DFT results

## B2 Cr1 Fe4 Si1 (I4/mcm, No. 140)
PBEsol results
D(E) averaged from about 0.4 eV below to about 0.4 eV above E<sub>F</sub>: 0.966 states/eV per atom
electron spin polarization in an energy window around E<sub>F</sub>: -15.05 %
largest atomic spin magnetic moment: 1.329 μB

## C1 Fe3 (Pnma, No. 62), (001)-plane biaxial strain: -2.4%, cell clamped out of plane
PBEsol results
D(E) averaged from about 0.4 eV below to about 0.4 eV above E<sub>F</sub>: 1.101 states/eV per atom
electron spin polarization in an energy window around E<sub>F</sub>: 3.72 %
largest atomic spin magnetic moment: 1.594 μB
average in-plane stress (tensile positive): -14.01 GPa

## Ta8CN7 (Pm)
PBEsol results
D(E) averaged from about 0.4 eV below to about 0.4 eV above E<sub>F</sub>: 0.289 states/eV per atom

## Pt3Cd7 (Im-3m)
r2SCAN results
D(E) averaged from about 0.4 eV below to about 0.4 eV above E<sub>F</sub>: 0.367 states/eV per atom

## Nb1 O8 Ta2 Ti1 (Immm, No. 71)
r2SCAN results
D(E) averaged from about 0.4 eV below to about 0.4 eV above E<sub>F</sub>: 0.500 states/eV per atom

## In8 Ir1 La2 (P4/mmm, No. 123), (001) biaxial strain, ε = +3.6%
PBEsol results
D(E) averaged from about 0.4 eV below to about 0.4 eV above E<sub>F</sub>: 0.447 states/eV per atom
strain energy per atom: 22.01 meV per atom
average in-plane stress (tensile positive): 3.991 GPa

## Mo1 Se8 Ta1 Ti2 (Pmm2, No. 25), (010)-plane biaxial strain: +2.4%, cell clamped out of plane
LDA results
D(E) averaged from about 0.4 eV below to about 0.4 eV above E<sub>F</sub>: 0.568 states/eV per atom
strain energy per atom: 14.88 meV per atom
average in-plane stress (tensile positive): 4.669 GPa

## Nb1 O8 V2 W1 (Pmmm, No. 47)
PBEsol results
D(E) averaged from about 0.4 eV below to about 0.4 eV above E<sub>F</sub>: 0.500 states/eV per atom
electron spin polarization in an energy window around E<sub>F</sub>: 55.26 %
largest atomic spin magnetic moment: 1.712 μB